[PBEsol+D3(BJ)] Hg3SSe2 (I-4m2): volume per atom = 27.0 Å^3/atom
[r2SCAN] MoTiNb2 (No. 216): near-Fermi-level density of states (DOS, window half-width ≈ 0.2 eV) = 1.462 states/eV per atom, average Fermi velocity = 4.545 10⁵ m/s, arithmetic mean of the Voigt and Reuss shear moduli = 31.79 GPa, E_VRH = 90.05 GPa, single-crystal elastic constant C11 = 253.8 GPa, single-crystal elastic constant C12 = 141.5 GPa
[LDA] Rb2Ga2SeTe3 (C2): volume per atom = 33.1 Å^3/atom
[rVV10] WTaSe2Te2 (No. 156): near-Fermi-level density of states (DOS, window half-width ≈ 0.2 eV) = 0.529 states/eV per atom
[BEEF-vdW] Al2Hg2MgBa (No. 164) (remark: without LO-TO splitting): highest Γ-point phonon frequency = 228 1/cm
[LDA] Na2HOCl (No. 11) (remark: doubtful): reciprocal of the direction-averaged inverse hole effective mass = 1.732 m0
[PBEsol] AlAu3Pd4 (No. 139): bulk modulus B0 = 186 GPa
[HSE06] AlPd2Nb (No. 123), at 4 GPa: calculated band gap = 0.00 eV
[LDA] beta-GaS (remark: without LO-TO splitting): highest Γ-point phonon frequency = 376 1/cm; vs experiment: highest zone-centre phonon = 359.9 cm⁻¹ (β, 298 K, A1g mode, Raman)
[r2SCAN] Al3RhTi2 (No. 156): formation energy = -0.34 eV per atom
[HSE06] SnAl2ZnN4 (No. 82), on the lattice of ZnGa2SnN4: calculated lowest direct bandgap = 2.758 eV
[PET-MAD-S 1.6 (machine-learned potential)] Sn3Si4 (R-3m): lowest zone-centre optic mode frequency (negative when imaginary) = 30.45 1/cm, mean phonon thermal conductivity κph at a temperature of 300 K = 32.69 W/m-K, in-plane (⊥ c) lattice thermal conductivity at 300 K = 37.47 W/m-K, lattice thermal conductivity parallel to c (300 K) = 23.12 W/m-K, isotopically pure lattice thermal conductivity κ_pure at 300 K, averaged over x, y and z = 36.31 W/m-K
[r2SCAN] Zn2PS4 (I-42m), on the lattice of Cu2PS4: near-Fermi-level density of states (DOS, window half-width ≈ 0.2 eV) = 0.462 states/eV per atom
[PBEsol] CsRbNa2Ti2O6 (Amm2), +1.2% uniaxial strain along [100]: strain energy Es = 1.324 meV per atom, longitudinal stress in uniaxial tension (+) or compression (−) = 2.327 GPa
[LDA] Mg3BN3 (P63/mmc): lowest zone-centre optic mode frequency (negative when imaginary) = 46.99 1/cm, mean electronic dielectric constant ε∞ = 4.153, orientationally averaged refractive index in the long-wavelength limit = 2.038
[HSE06] ordered Al0.25Sc0.25In0.5N (No. 139), at 8 GPa (remark: without LO-TO splitting): highest Γ-point phonon frequency = 652 1/cm